Computed values

Formula & Case & Method & Remark & Shortest interfacial S-Ti bond, adsorbate S to substrate Ti [Å] \\
\hline
BuSH adsorbed on TiN(111), with a full layer of O in the places of the next N & molecular adsorbate, areal density 1.08 nm⁻² & rev-vdW-DF2 & an idealized termination & 2.71 \\